RPA@r2SCAN gives CoNiAs (space group P4/nmm) an E_form of -0.20 eV per atom.